Calculated properties

Q: What does r²SCAN+SOC give for monoclinic LuSc3C3 (Cc) (remark: doubtful: it includes the strain energy of another functional's geometry)?
A: The enthalpy of mixing ΔH_mix from the I-43d end members Sc4C3 and Lu4C3 is 8.380 meV per atom.